Calculated properties

| Formula | Symmetry | Case | Method | Result |
|---|---|---|---|---|
| indium yttrium selenide (InYSe2) | Cmme, #67 | on the lattice of InYS2 | r2SCAN meta-GGA | mean NN distance 2.959 Å; mean Se-site bond distance (CN = 7) 2.997 Å |
| Cd2PtO4 | Cmmm | on the lattice of Ca2PtO4 | GGA-PBEsol | mean NN distance 2.119 Å; mean Cd-site bond distance (CN = 6) 2.346 Å |
| Al3Te4 | C2/m | on the lattice of Sc3Te4 | r2SCAN meta-GGA | mean NN distance 2.857 Å; mean Al-site bond distance (CN = 6) 2.923 Å |
| strontium lanthanum ruthenium germanide (SrLaRu2Ge2) | P4mm, #99 | +4.5% shear strain between [100] and [001] | r2SCAN meta-GGA | mean NN distance 2.689 Å; smallest first-neighbour distance of ruthenium 2.489 Å; longest Ru bond length in the first coordination shell 2.518 Å |
| Mn2Pd3 | I4/mmm | spins up-up-down | GGA-PBEsol | mean NN distance 2.604 Å |
| InSbS3 | P3m1, #156 | on the lattice of InSbSe3 | r2SCAN+D3(BJ) | mean NN distance 2.672 Å; d_avg (S site to first-shell neighbours) 2.757 Å |
| W2TiMoS8 | P3m1 | +1.6% biaxial strain in the (0001) plane, other dimensions held | r2SCAN+rVV10 | mean NN distance 2.425 Å; smallest first-neighbour distance of tungsten 2.428 Å; longest W bond length in the first coordination shell 2.429 Å |
| SiSn | I-4, #82 | +1.6% biaxial strain in the (001) plane, other dimensions held | HSE06 hybrid DFT | mean NN distance 2.538 Å; smallest first-neighbour distance of tin 2.627 Å; longest Sn bond length in the first coordination shell 2.807 Å |
| Mg4In4Sn intermetallic | Cm, #8 | on the lattice of Mg4In4Ga | r2SCAN meta-GGA | mean NN distance 3.045 Å; mean Sn-site bond distance (CN = 12) 3.203 Å |
| HfZr3S3Se5 | Cm, #8 | +3% shear strain between [010] and [100] | HSE06+D3 | mean NN distance 2.596 Å; smallest first-neighbour distance of sulfur 2.536 Å; longest S bond length in the first coordination shell 2.571 Å |
| Nb2Ru7 intermetallic | C2/m, #12 | on the lattice of Nb2Ni7 | r2SCAN meta-GGA | mean NN distance 2.364 Å; d_avg (Ru site to first-shell neighbours) 2.541 Å |
| Zr8Zn4InGa3 | Immm | -4.5% biaxial strain in the (010) plane, other dimensions held | r2SCAN meta-GGA | mean NN distance 2.844 Å; smallest first-neighbour distance of zirconium 2.826 Å; longest Zr bond length in the first coordination shell 3.020 Å |
| Ge6Se5Te | C2/m | -3% biaxial strain in the (010) plane, other dimensions held | r2SCAN meta-GGA | mean NN distance 2.691 Å; smallest first-neighbour distance of germanium 2.643 Å; longest Ge bond length in the first coordination shell 2.986 Å |
| mercury gallium oxide (Hg3Ga2O6) | R-3c, #167 | on the lattice of Sr3Ga2O6 | HSE06 hybrid DFT | mean NN distance 1.836 Å; mean Hg-site bond distance (CN = 10) 2.918 Å |
| Ag2HgPbS2Te2 | Aem2 | on the lattice of Ag2HgGeS2Te2 | r2SCAN meta-GGA | mean NN distance 2.562 Å; mean Pb-site bond distance (CN = 4) 2.703 Å |
| magnesium molybdenum nitride (MgMoN2) | P6_3/mmc, #194 | +3% biaxial strain in the (0001) plane, other dimensions held | GGA-PBEsol | mean NN distance 2.155 Å; smallest first-neighbour distance of molybdenum 2.143 Å; longest Mo bond length in the first coordination shell 2.143 Å |
| RuPt2NiAl4 | Cmmm | +2% biaxial strain in the (010) plane, other dimensions held | r2SCAN meta-GGA | mean NN distance 2.592 Å; smallest first-neighbour distance of ruthenium 2.589 Å; longest Ru bond length in the first coordination shell 3.132 Å |
| Mg2TaN3 | C2/c | +1.5% uniaxial strain along [010], other dimensions held | HSE06 hybrid DFT | mean NN distance 2.016 Å; smallest first-neighbour distance of nitrogen 1.923 Å; longest N bond length in the first coordination shell 2.229 Å |
| BiSnPS6 | R3 | +3% biaxial strain in the (0001) plane, other dimensions held | r2SCAN+D3(BJ) | mean NN distance 2.371 Å; smallest first-neighbour distance of sulfur 2.270 Å; longest S bond length in the first coordination shell 2.287 Å |
| La3ScPt4 intermetallic | P4/mmm, #123 | on the lattice of Ca3ScPt4 | GGA-PBEsol | mean NN distance 2.899 Å; mean La-site bond distance (CN = 14) 3.178 Å |
| In2Si2O7 | P2_1/m, #11 | on the lattice of Y2Si2O7 | r2SCAN meta-GGA | mean NN distance 1.719 Å; mean In-site bond distance (CN = 7) 2.363 Å |
| hafnium titanium selenide (Hf2TiSe6) | C2/m, #12 | +1% uniaxial strain along [010], other dimensions held | HSE06+D3 | mean NN distance 2.600 Å; smallest first-neighbour distance of selenium 2.555 Å; longest Se bond length in the first coordination shell 2.670 Å |
| C2H6Hg | P2_1/c, #14 | on the lattice of C2H6Zn | HSE06+D3 | mean NN distance 1.201 Å; mean Hg-site bond distance (CN = 2) 2.097 Å |
| nickel copper sulfide (Ni2CuS6) | C2/m, #12 | on the lattice of Ni2CuSe6 | r2SCAN+D3(BJ) | mean NN distance 2.291 Å; mean S-site bond distance (CN = 3) 2.365 Å |